First-principles data

Calculations on an O atom (bonded to 2 In and 1 Ga; 3.77 Å from the defect) at an O vacancy (charge 0; the missing O was bonded to 1 In, 1 Ga and 1 Zn; nearest metals In at 1.4 Å, Ga at 1.4 Å, Zn at 2.6 Å, Zn at 3.4 Å and Zn at 3.5 Å) in amorphous InGaZnO4 of low density (5.24 g/cm³) with HSE06 on r2SCAN geometries (remark: such values missed their lab check; a learned potential made the glass) yield a C_Q(¹⁷O) of 5.74 MHz.
With r2SCAN, we obtain for an O atom (bonded to 3 In and 1 Zn; to 3 In without the defect; 3.01 Å from the defect) at an O vacancy holding one H (charge -1; as H on metal; the missing O was bonded to 1 In and 2 Ga; nearest metals Ga at 1.9 Å, In at 2.0 Å, Ga at 2.7 Å, Zn at 3.1 Å and Zn at 3.3 Å) in amorphous indium gallium zinc oxide with an atomic ratio of In:Ga:Zn = 2:1:1 (remark: such values missed their lab check; a learned potential made the glass; it may ionize in a larger cell; metals trap two of the electrons, and in HSE06 such forms are almost never as stable as charge +1) a C_Q(¹⁷O) of 2.46 MHz and an asymmetry parameter η of the electric field gradient tensor of 0.36.
With HSE06 on r2SCAN geometries, we obtain for an O atom (bonded to 4 Zn; 2.60 Å from the defect) at an O vacancy holding two H (charge 0; as two H on metals; the missing O was bonded to 3 In and 1 Zn; nearest metals Zn at 1.9 Å, In at 2.1 Å, In at 2.2 Å, In at 2.7 Å and Zn at 3.2 Å) in amorphous In-Zn oxide (In:Zn = 1:1) (remark: such values missed their lab check; a learned potential made the glass) a C_Q(¹⁷O) of 2.22 MHz.
Calculations on an O atom (bonded to 2 In and 1 Ga; 3.16 Å from the defect) at interstitial H (charge +1; as a hydroxyl; nearest metals Ga at 2.4 Å, Zn at 2.7 Å, In at 2.7 Å, Ga at 2.8 Å and In at 3.0 Å) in amorphous In-Ga-Zn oxide (In:Ga:Zn = 1:2:1) with HSE06 on r2SCAN geometries (remark: such values missed their lab check; a learned potential made the glass) yield a C_Q(¹⁷O) of 4.78 MHz.